DFT results

Q: What does r2SCAN-D4//ωB97X-D3(BJ) give for the gas-phase dissociation Ge(hmds)(OH) → Ge(OH) + hmds (hmds: bis(trimethylsilyl)amido) (remark: not checked against measurements)?
A: The bond dissociation energy at 0 K is 3.73 eV.